{"formula": "Hf8Au2SiGeC4", "sg": "Imm2, no. 44", "xc": "DFT-r2SCAN", "mean distance from Si to its 6 nearest neighbours [Å]": 2.816}